B2Fe5Nb2W in #127 by DFT (r2SCAN) -> 4d orbital population per Nb atom (occupied states) 4.2, occupied Nb 4d band centre relative to E_F -2.97 eV, 5d orbital population per W atom (occupied states) 4.9, occupied W 5d band centre relative to E_F -3.30 eV, 3d orbital population per Fe atom (occupied states) 6.8, occupied Fe 3d band centre relative to E_F -2.39 eV
CoPt2Sc3 in #65 by DFT (r2SCAN) (remark: metallic, and in good metals electrons carry most of the heat) -> bulk/shear modulus ratio 2.35, longitudinal wave speed c_L 4.72 km/s, transverse acoustic velocity 2.46 km/s, Debye-averaged speed of sound 2.75 km/s, Debye temperature (Θ_D) 318 K, minimum lattice thermal conductivity 0.81 W/m-K
NiO6PdPt2 in #65 by r2SCAN+U -> hole mass parallel to the c-axis 0.52 mₑ, hole effective mass along [010] 14 mₑ, m_h* along a 30 mₑ
Ge2TeS2 in Cc by r2SCAN+rVV10 -> m_e* at 9° from c 0.50 mₑ, electron effective mass along b 1.8 mₑ, electron effective mass at 9° from the normal to the bc plane 2.4 mₑ